* Ta3NbO10 (Pm), +1.6% biaxial strain in the (001) plane: PBE0 calculated band gap 4.30 eV
* PtPdGe (I-4m2): PET-OMat-S (machine-learned potential) volume 17.0 Å³/atom
* Al₂GaSbAs₂ (I4̄m2), at 6 GPa: LDA electron effective mass 0.32 m_e
* Ni₂CoFe (Pmmm): GGA-PBEsol (remark: doubtful) magnetic moment 1.39 μB/atom
* MoAlN₂ (P3̄m1): PBE+SOC density of states within about 0.2 eV of the Fermi level 0.280 states/eV per atom, mean Fermi velocity 6.496 10⁵ m/s
* L12 PtNi₃: LDA bulk modulus 267 GPa
* NbWReS6, sheet, +1% uniaxial strain in its plane, at right angles to a shortest lattice vector, other dimensions held: LDA ionization potential 5.96 eV
* BCT-ZnO: r²SCAN+D3(BJ) (remark: doubtful: it includes the strain energy of another functional's geometry) energy relative to the wurtzite structure 37.61 meV/atom
* Rb3B2V3O12 (P31m): r²SCAN largest spin moment on one atom 0.000 μB
* Ba2InTaO6 (P4/mmm): GGA-PBE density 7.416 g/cm³, mean distance to the nearest neighbour 2.204 Å, lattice constant a 4.170 Å, lattice constant c 8.582 Å, mean distance from the Ta site to its 2 nearest neighbours 1.953 Å
* SnSi2CGe2 (P3m1), at 8 GPa: LDA (VWN) density of states within about 0.2 eV of the Fermi level 0.354 states/eV per atom
* ordered Mg₀.₅Cd₀.₅Te (R3m): GGA-PBEsol density 4.814 g/cm³, mean distance to the nearest neighbour 2.794 Å, lattice constant a 4.578 Å, lattice constant c 22.34 Å, mean distance from the Cd site to its 4 nearest neighbours 2.812 Å
* TiMoS3Se (P3m1): rev-vdW-DF2 density of states within about 0.4 eV of the Fermi level 0.293 states/eV per atom
* InTeCl (P63mc): PBE+D3(BJ) hole mass (harmonic mean over directions) 0.368 m_e
* AlSc₂N₃ (C2/m): PET-OMAD-S (machine-learned potential) (remark: without LO-TO splitting) highest zone-center phonon 720 cm-1
* ordered Ge₀.₅Si₂.₅N₄ (Pm), -2.4% biaxial strain in the (001) plane: HSE06@PBE calculated band gap 5.60 eV